First-principles data

When tetragonal ordered LiBr$_{0.5}$Cl$_{0.5}$ [P4/mmm, #123] is calculated with DFT (PBEsol), the CBM effective mass is 0.39 mₑ.
When monoclinic InSe [C2/m] is calculated with DFT-LDA, the CBM effective mass is 0.21 mₑ. As measured, InSe (phase not stated) has an electron mass of 0.143 m_e.
We ran DFT (PBEsol) on orthorhombic ordered Zn$_{0.75}$Cd$_{0.25}$Te$_{0.5}$Se$_{0.5}$ [Cmm2, #35] and found that its CBM effective mass is 0.08 mₑ.
When a 2D form of trigonal HfPt$_2$S$_6$ [P-31m, #162] (1L) is calculated with PBE+D3(BJ), the CBM effective mass is 1.12 mₑ.
When rhombohedral magnesium thioaluminate (MgAl$_2$S$_4$) [R-3m, #166] is calculated with r2SCAN+D4, the CBM effective mass is 0.47 mₑ.
When cubic BaSrSnTiO$_6$ [F-43m, #216] is calculated with WC, the CBM effective mass is 0.46 mₑ.
When MgCd2Zn2Te5 [R3m] is calculated with r2SCAN meta-GGA, the CBM effective mass is 0.12 mₑ.
When orthorhombic ordered GaP$_{0.4}$As$_{0.6}$ [Imm2, #44] is calculated with DFT-LDA, the CBM effective mass is 0.05 mₑ.